formula  symmetry  case  expt.  theory  remark  result
RbLuOS  R3m  -  -  PBEsol  doubtful: it includes the strain energy of another functional's geometry  formation energy -2.31 eV per atom
C1 N2 Ti2 Zr1 (110)  #139  thickness t = 6.6 Å  -  PBEsol  -  E_surf 1.29 J/m2
Al3 Cu1 (110)  #123  thickness t = 5.9 Å  -  EAM (force field)  -  E_surf 1.13 J/m2
P4 Sr3  #9  Se_{P} (8-fold site), 1/16 substitution  -  HSEsol  doubtful  net μ_spin per cell 0.000 μ_B; largest single-site spin moment (m_max) 0.000 μ_B
ordered Cd₀.₂₅Hg₀.₇₅I₂  #25  -  -  PBE+D3(BJ)  -  hole effective mass (harmonic mean over directions) 0.467 m0
As1 Ir2 S2 Sb1  #4  -  -  PBEsol  -  length of lattice vector a 5.901 Å; unit cell dimension b 5.901 Å; c-axis lattice parameter 5.908 Å; mass density 10.42 g/cm³; average nearest-neighbor distance 2.394 Å; conventional-cell β 91.38 °
Pt1 Se1 Te1 (112̄0)  #156  thickness t = 9.8 Å  -  PBE  -  E_surf 0.74 J/m2
Ag1 Au3 In1 (112̄0)  #156  thickness t = 6.9 Å  -  LDA  doubtful: it includes the strain energy of another functional's geometry  E_surf 1.14 J/m2
Sb2SSeI2  Pmn21  -  -  HSE06@PBE  -  calculated largest gap near E_F 2.094 eV; calculated energy gap between occupied and unoccupied states 2.094 eV
half-Heusler LiZnP  -  -  band gap 2.04 eV (direct)  HSE06@PBE  -  calculated band-gap energy 1.98 eV
D0a NbNi₃  -  Fe_{Nb}, 1/8 substitution  -  PBEsol  -  substitution energy E_sub 1.49 eV
vacancy-ordered double perovskite Cs₂TeI₆ (111)  -  thickness t = 13.4 Å  -  LDA  -  conduction band minimum below the vacuum level 4.53 eV